- NbSi$_{3}$C$_{2}$Ge$_{2}$ [P3m1]: rVV10 near-Fermi-level density of states (DOS, window half-width ≈ 0.2 eV) 0.369 states/eV per atom
- AlTaS$_{4}$ [Cmmm], +1% [100] uniaxial strain: DFT-PBEsol near-Fermi-level density of states (DOS, window half-width ≈ 0.2 eV) 0.163 states/eV per atom, strain energy E$_{s}$ 1.353 meV per atom, uniaxial stress (tension positive) 2.410 GPa
- TlGaPAs [P3m1]: DFT-PBEsol (remark: doubtful) near-Fermi-level density of states (DOS, window half-width ≈ 0.2 eV) 0.043 states/eV per atom
- CeRhCd$_{2}$In$_{3}$ [P-4m2]: DFT-PBE (remark: doubtful) near-Fermi-level density of states (DOS, window half-width ≈ 0.2 eV) 1.144 states/eV per atom, near-E$_{F}$ spin polarization 57.22 %